Computed values

pyridine adsorbed on α-cristobalite SiO2(101) with 4.9 OCH3 per nm², undissociated, 0.61 molecules/nm² / r2SCAN+rVV10 (remark: distant slab atoms move, so it may depend on the cell's size) / shortest nonbonded distance from adsorbate H to surface O 2.46 Å